According to optB88-vdW//rev-vdW-DF2, Co(CO)3(NO)* → Co(CO)2(NO)* + CO* on C2H5-precovered (3.3 nm⁻²) Al/Co-terminated CoAl(110) (periodic surface cell of 0.91 square nanometres) (remark: the same calculation in rev-vdW-DF2 missed its lab check on clean surfaces' barriers; the saddle has no imaginary mode on a rigid slab; the clean surface's value is doubtful; further bonds break past the saddle) has an energy of the transition state less that on the clean surface, both relative to the gas of -0.49 eV.
According to optB88-vdW//rev-vdW-DF2, the surface reaction SiH3CH3(ad) → CH3(ad) + SiH3(ad) on Si-terminated NbSi2(10-12) after deposition of 13.7 Si atoms/nm² (periodic surface cell of 1.53 square nanometres) (remark: the same calculation in rev-vdW-DF2 missed its lab check on clean surfaces' barriers; the layer has a lower arrangement that the search missed; the clean surface was searched harder than the layer; it binds differently on the clean surface) has an energy of the transition state less that on the clean surface, both relative to the gas of 0.67 eV.
According to r²SCAN+rVV10//rev-vdW-DF2, the reaction Ru(Me-amd)2(CO)2* → Ru(Me-amd)2(CO)* + CO* on Al-terminated RuAl(100) precovered with 22.3 Ru per nm² (1.61 nm² cell, Me-amd: N,N'-dimethylacetamidinate) (remark: the same calculation in rev-vdW-DF2 missed its lab check on clean surfaces' barriers; may include the slab's own magnetism; the program warned about an electronic state; the search may have missed a lower arrangement of the layer; it binds differently on the clean surface) has an energy of the transition state less that on the clean surface, both relative to the gas of -5.29 eV.
According to RPBE//rev-vdW-DF2, HCHO* → HCO* + H* on Cp-precovered Ru(0001) (1.9 Cp/nm²) (periodic surface cell of 1.59 square nanometres) (remark: a reactant or product has no intact minimum; the clean surface's cell may differ in width) has an energy of the transition state less that on the clean surface, both relative to the gas of 0.07 eV.